Task: estimate the PBEsol result for the band of the Si-O stretch of O bonded to Hf and Si (mixed with the Hf-O stretch of O bonded to Hf and Si; one mode per cell) at the reacting site after the step O-HfCl3* + MeOH → O-HfCl2(OMe)* + HCl (earlier: HfCl4 binds at O-H and loses Cl as HCl) on hydroxylated (101) face of α-cristobalite SiO2 with 4.9 OH nm⁻² present as single silanols (1.6 nm² cell) (remark: the product may have lower forms).
Answer: mean length of the stretching bonds 1.621 Å

Task: estimate the r²SCAN+rVV10 result for the band of the symmetric S-O stretch of O bonded to Hf and S (mixed with the skeletal bend at S bonded to C and three O; one mode per cell) at the reacting site after the step OH* + MeSO3H → O3SMe* + H2O on hydroxylated monoclinic HfO2(-111), with 2.3 terminal OH and 2.3 bridging OH per nm² (1.3 nm² cell) (remark: the product may have lower forms).
Answer: mean length of the stretching bonds 1.490 Å, Cartesian force constant between the bond's two atoms (along the bond) 35.5 eV/Å² and share of the named motion in the band 54 %